reaction Ru(PhEt)(chd)* + O* → Ru(cyclo[CH2CHCHCHCHCH])(PhEt)* + OH* on Ru(10-15), PhEt: ethylbenzene, chd: 1,3-cyclohexadiene | r2SCAN+rVV10//rev-vdW-DF2 (remark: this method puts whole depositions too far uphill; a bond is so stretched that an adsorbate may be little more than its pieces) | ΔE_r (each adsorbed species calculated separately) -0.09 eV
amorphous HfO2 with 6.7×10¹⁴ OH/cm², reaction C4H10N* + H2O → BuNH2 + OH* at a full inhibitor layer of butylamine (bound by BuNH2 + OH* → C4H10N* + H2O; 4.2 per nm²), simulation cell cross-section 1.19 nm² | optB88-vdW//r2SCAN+rVV10 (remark: r2SCAN+rVV10 missed its lab check on layers' densities and losses; one patch of a glass that a learned potential made) | reaction energy from the separated reactants to the adsorbed products -0.72 eV | reaction energy including product desorption, relative to the separated reactants 0.03 eV | reaction energy for desorption of the gaseous product 0.75 eV
the reaction Rh(cyclo[CH2CH2CHCHCH2CHCHCH])* → Rh* + cyclo[CH2CH2CHCHCH2CHCHCH]* on Rh(111) | rev-vdW-DF2 (remark: this method puts whole depositions too far uphill) | ΔE_r (each adsorbed species calculated separately) 0.19 eV
the reaction CH2CHCH2* + O* → CH2CCH2* + OH* on Mo(111) | optB88-vdW//rev-vdW-DF2 (remark: not checked against measurements) | ΔE_r (each adsorbed species calculated separately) 0.54 eV
CH3C(C)O* -> CH3CC* + O* on RhSi(011) with the MnP structure, Si-terminated, in the b < a < c setting | r2SCAN+rVV10//rev-vdW-DF2 (remark: not checked against measurements) | ΔE_r (each adsorbed species calculated separately) 0.71 eV
decomposition of adsorbed SiH4 to adsorbed SiH3 and adsorbed H on silicon-terminated tetragonal MoSi2(112) with 16.9 extra silicon atoms preadsorbed per square nanometer, cell cross-section 1.24 nm^2 | r2SCAN+rVV10//rev-vdW-DF2 (remark: not checked against measurements; the surface itself rearranges; the layer rearranges into a lower form than its reference; the layer has a lower arrangement that the search missed) | ΔE_r (each adsorbed species calculated separately) -1.53 eV
surface decomposition of CH3C(C)CH3* to CH3C(C)CH2* + H* on the Si termination of Mo5Si3(110) | rev-vdW-DF2 (remark: not checked against measurements) | ΔE_r (each adsorbed species calculated separately) -0.08 eV
reaction Ti(C2H5)CpCl2* + H* → TiCpCl2* + C2H6* on Al-terminated Al3Ti(110) | RPBE//rev-vdW-DF2 (remark: this method puts whole depositions too far uphill; a bond is so stretched that an adsorbate may be little more than its pieces) | ΔE_r (each adsorbed species calculated separately) -1.86 eV
elementary step AlF2* → AlF* + F* at the Al/Ni-terminated (110) surface of NiAl | optB88-vdW//rev-vdW-DF2 (remark: this method puts whole depositions too far uphill) | ΔE_r (each adsorbed species calculated separately) 0.80 eV
H-terminated Si(001)-(2×1) under +3.0% in-plane strain, reaction H* + H* → H2(g) (recombinative desorption; both atoms leave one Si atom) with both atoms from the first of two neighbouring top atoms that aren't dimerised (SiH-H and SiH-H), periodic surface cell, 2.51 nm² | r2SCAN+rVV10 (remark: not checked against measurements) | reaction energy ΔE_r to the isolated products 1.83 eV | reaction energy to the adsorbed products, before desorption 1.93 eV
elementary step CNH* → CN* + H* at the Co/Si-terminated (110) surface of CoSi2 | optB88-vdW//rev-vdW-DF2 (remark: not checked against measurements) | ΔE_r (each adsorbed species calculated separately) 0.19 eV
surface decomposition of TaF5* to TaF4* + F* on the Si termination of TaSi2(10-12) | r2SCAN+rVV10//rev-vdW-DF2 (remark: this method puts whole depositions too far uphill) | ΔE_r (each adsorbed species calculated separately) -0.37 eV
amorphous SiO2 with 4.1 Si-CH3 per nm², reaction MoOCl4 → MoOCl3* + Cl* (opening one of the surface's Si-O bonds), 1.45 nm² cell | ωB97M-V//r2SCAN+rVV10 (remark: not checked against measurements; may include the release of crowding strain; one patch of a glass that a learned potential made; the slab may have a lower form) | reaction energy from the separated reactants to the adsorbed products 0.23 eV
fragmentation of surface-bound Al(CH3CH(CH2)CH3)3I into Al(CH3CH(CH2)CH3)2I and CH3CH(CH2)CH3 adsorbates on the (111) face of Al3Sc with a mixed aluminum–scandium top layer | rev-vdW-DF2 (remark: this method puts whole depositions too far uphill; an adsorbate has partly split) | ΔE_r (each adsorbed species calculated separately) -0.63 eV
elementary step C5H6* → C5H5* + H* on the Co/Si-terminated (100) surface of CoSi | r2SCAN+rVV10//rev-vdW-DF2 (remark: not checked against measurements; the slab's lower magnetic state isn't used) | ΔE_r (each adsorbed species calculated separately) 0.14 eV
dissociation of adsorbed CH3CCH into adsorbed CH3CC and H on Mo/N-terminated β-Mo2N(001) | RPBE//rev-vdW-DF2 (remark: not checked against measurements) | ΔE_r (each adsorbed species calculated separately) -0.18 eV
reaction Ir(CH2CHCHCH2)(Cp)* → Ir(CH2CHCCH2)(Cp)* + H* on Ir(211) | RPBE//rev-vdW-DF2 (remark: this method puts whole depositions too far uphill) | ΔE_r (each adsorbed species calculated separately) -1.40 eV
reaction Ta((CH3)3CN)(N(CH3)2)3(NH)* → Ta((CH3)3CN)(N(CH3)2)3* + NH* on N-terminated ε-TaN(10-11) | RPBE//rev-vdW-DF2 (remark: this method puts whole depositions too far uphill) | ΔE_r (each adsorbed species calculated separately) -0.69 eV
the reaction Mo(CH3NCH2)(N(CH3)2)* → Mo(N(CH3)2)* + CH3NCH2* on Si-terminated Mo3Si(110) | RPBE//rev-vdW-DF2 (remark: this method puts whole depositions too far uphill) | ΔE_r (each adsorbed species calculated separately) 0.55 eV
reaction CHNH2* → NH2* + CH* on Ru/Si-terminated CsCl-type RuSi(110) | optB88-vdW//rev-vdW-DF2 (remark: not checked against measurements) | ΔE_r (each adsorbed species calculated separately) 0.00 eV
amorphous Si4O5N2 network, reaction Si-O + HF → Si-F + H-O of one molecule with one Si-O bond, lowest value found among bonds of this type | r2SCAN on r2SCAN+rVV10 geometries (remark: the same calculation in r2SCAN+rVV10 missed its lab check on reaction energies; a learned potential made the glass; the attacked bond doesn't fully break) | reaction energy relative to the gas-phase molecule and the pristine glass (negative = exothermic) -1.43 eV
bare Si(001)-(2×1) surface, biaxial strain +1.5%, reaction N (adatom) + Si (top layer) → N (top layer) + Si (adatom) (an adatom's exchange into the top layer), periodic surface cell, 2.44 nm² | rev-vdW-DF2//r2SCAN+rVV10 (remark: not checked against measurements) | energy of the products relative to the reactants 0.52 eV
the reaction COH* → OH* + C* on Si-terminated IrSi(011) (axes b < a < c) | optB88-vdW//rev-vdW-DF2 (remark: not checked against measurements) | ΔE_r (each adsorbed species calculated separately) -0.22 eV
Si0.5Ge0.5(100)-(2×1) slab with every dimer atom bonded to a single F, etch step (*Ge)2(*SiF)GeF → the surface without it + GeF2(g) (GeF2 leaving, with its neighbour's F), 1.22 nm^2 surface supercell | HSE06-D3(BJ)//r2SCAN+rVV10 (remark: r2SCAN+rVV10 missed its lab check on desorption; for the first to leave a perfect terrace; one random arrangement of the alloy) | overall reaction energy to the desorbed products 4.62 eV | desorption energy of the gaseous reaction product 0.83 eV